DFT results

R3m InGaZnO₄ with 11.1% of the Ga atoms replaced by Si (1.4×10²¹ cm⁻³), Ga and Zn on separate crystal planes, periodically arranged neutral dopants, cell fixed to the undoped r2SCAN one, spin-orbit interaction omitted by HSE06 on r2SCAN geometries (remark: this method missed its lab check) -> calculated Δ(EC − EV) of the pristine host with the same density n of jellium-compensated electrons -0.130 eV, shift of the absorption edge to higher energy in the dopant-free host with the same number of extra electrons in jellium 1.257 eV, optical mass of the pristine host at the same free-electron density with compensating jellium 0.443 m_0, bare plasma energy of the jellium-doped host at the same electron density 2.06 eV
gas-phase dissociation GeMeF → GeF + CH3 by CCSD(T)//ωB97X-D3(BJ) (remark: not checked against measurements) -> bond dissociation energy D_0 2.79 eV
(Sc, Mo) co-doped monoclinic ZrO₂ (P21/c) with 6.25% Sc and 3.12% Mo on the cation sites, fully relaxed, single Zr₂₉Sc₂MoO₆₄ SQS by PBEsol (remark: not checked against measurements) -> shortest edge length of the pseudo-cubic unit cell 5.117 Å, middle pseudocubic lattice parameter 5.200 Å, longest pseudocubic lattice constant 5.288 Å
alpha-calcium fluoride, Ti in an interstitial position by HSE06 (remark: a lower state may be missing; the guest may have taken a host atom's site; a further charge may be stable; this method missed its lab check) -> highest stable charge q 4 e